## tetragonal CoCu2 (I4/mmm), (001) surface plane, 16.5 Å thick
PBEsol results
WF: 4.7 eV